DFT results

Crystal  Space group  Case  expt.  Method  Remark  Result
MgPb3Sn2Te6  C2/m  -  -  DFT-HSE06  -  calculated smallest valence-to-conduction band gap at the same k-point 0.915 eV
FeMgO2  P4/mmm  -  -  SOGGA  -  E_form -1.76 eV per atom
BBrCd2ClKO3  R3  -  -  Hartree-Fock  -  softest optical mode frequency at q = 0 (negative if unstable) 30.09 cm^-1
γ′-GaSe  R-3m  -4.5% biaxial strain in the (0001) plane, other dimensions held  -  PBEsol+D3  -  strain energy per atom 41.89 meV per atom; mean in-plane stress σ_∥ (positive = tensile) -6.795 GPa
Mo2NiPtTi8  I4/mmm  -  -  r2SCAN+rVV10  -  cell volume per atom 15.5 Å3/atom
NbPd  P4/mmm  -  -  DFT-r2SCAN  -  DOS near E_F (about ±0.4 eV) 0.735 states/eV per atom
Ag2BaSn2  I4/mmm  +1.5% biaxial (100) strain at constant perpendicular cell length  -  DFT-PBEsol  without LO-TO splitting  highest Γ-point phonon frequency 145 cm^-1
AsGa2Sb  Cm  -  GaAs0.5Sb0.5 (alloy, F-43m): band gap = 0.81 eV  LAK  -  calculated electronic band gap 0.55 eV